compound; space group; method; volume [Å³/atom]
tetragonal NaFeI4 (sodium iron iodide); I-4; r²SCAN+U+rVV10; 42.5